Calculated properties

tetragonal PtRb₂Br₅ (P4/mmm) was studied in HSEsol, where its atomic volume equals 34.8 Å³/atom. Within r2SCAN+rVV10, hexagonal Mg₂Sr₂LiN₃ (P6₃/mmc) is found to have a mass per unit volume of 3.98 g/cm³, an E_hull (compound itself excluded from the hull) of 35 meV per atom and an atomization energy per atom of 3.73 eV atom⁻¹. Within r2SCAN, tetragonal W₃GeSi₅ (I4mm) is found to have a shear modulus G of 199.2 GPa and a Young's modulus of 462 GPa. KSc(CO3)2 (P-6) was studied in r2SCANh, where its atomic volume equals 12.9 Å³/atom.